Simulation summary

## the reaction MoOBr2* → MoBr2* + O* on Si-terminated Mo3Si(110)
optB88-vdW//rev-vdW-DF2 results
remark: this method puts whole depositions too far uphill
ΔrE for separately adsorbed species: 0.12 eV

## reaction cyclo[C(CH(CH3)2)CHCH2C(CH3)CHCH]* → cymene* + H* on Ru(10-15), cymene: p-cymene
r2SCAN+rVV10//rev-vdW-DF2 results
remark: not checked against measurements
ΔrE for separately adsorbed species: -0.57 eV

## the reaction AlBr2I* → AlBr2* + I* on Al-terminated γ-TiAl(110)
r2SCAN+rVV10//rev-vdW-DF2 results
remark: this method puts whole depositions too far uphill; the slab's lower magnetic state isn't used
ΔrE for separately adsorbed species: -0.01 eV

## surface dissociation step N2H4(ad) → 2 NH2(ad) on rhodium(111)
r2SCAN+rVV10//rev-vdW-DF2 results
remark: not checked against measurements; the slab's lower magnetic state isn't used
ΔrE for separately adsorbed species: -1.44 eV

## bare (010) surface plane of NiSi (Pnma indexing, shortest cell edge along b), reaction HfCl4 → HfCl3* + Cl* at a full inhibitor layer of butanethiol (bound by BuSH → C4H9S* + H*; 4.4 per nm²), lateral cell area: 1.13 nm²
optB88-vdW//r2SCAN+rVV10 results
remark: not checked against measurements; other bonds change too; the slab has a lower form
ΔE, separated reactants → adsorbed products: 0.23 eV

## *CCHC(C)O + *O → *CCC(C)O + *OH on Mo(321)
RPBE//rev-vdW-DF2 results
remark: not checked against measurements
ΔrE for separately adsorbed species: 0.70 eV

## W (110), bare, reaction [C2H6N]* + HfCl4 → Cl* + [C2H6N]HfCl3 at a full inhibitor layer of tris(dimethylamino)(methyl)silane (bound by SiMe(NMe2)3 → SiC5H15N2* + C2H6N*; 1.3 per nm²), lateral cell area: 1.48 nm²
optB88-vdW//r2SCAN+rVV10 results
remark: not checked against measurements
ΔE, separated reactants → adsorbed products: -1.11 eV
reaction energy from the separated reactants to the separated products: -0.29 eV

## amorphous Al2O3 with 7.2 OH per nm², reaction O-H* + GaCl3 → O-GaCl2* + HCl at a full inhibitor layer of (dimethylamino)trimethylsilane (bound by SiMe3(NMe2) + H* → SiC3H9* + C2H7N; 2.7 per nm²), less one molecule per cell,, 1.11 nm² cell
ωB97M-V//r2SCAN+rVV10 results
remark: not checked against measurements; one patch of a glass that a learned potential made; the slab has a lower form
reaction energy from the separated reactants to the separated products: -1.32 eV